At the r2SCAN on HSE06 geometries level, Se on O's site in monoclinic ZrO2 (P21/c) (charge +3, spin 1/2, on the O site with 3 Zr at a mean 2.09 Å, about C1 symmetry) (remark: this charge is never the stable one) shows a spin population summed over all O atoms of 0.48 electrons, a spin population summed over all Se atoms of 0.46 electrons and a spin population summed over all Zr atoms of 0.07 electrons.